First-principles data

## WHf₂CaO₈ (space group Cmmm)
DFT-r2SCAN results
average Bader charge of Ca: 1.61 e
average Bader charge of Hf: 2.73 e
average Bader charge of W: 3.20 e
average Bader charge of O: -1.28 e

## C₆H₁₂BNO₆ (space group C222₁)
r²SCAN+rVV10 results
average Bader charge of C: 0.72 e
average Bader charge of H: 0.20 e
average Bader charge of B: 2.42 e
average Bader charge of O: -1.33 e
average Bader charge of N: -1.16 e